Calculated properties

r2SCAN0 gives ErRbS2 (space group R-3m, #166) (+2% uniaxial strain along [1-100]) a largest single-site spin moment (m_max) of 2.954 μ_B.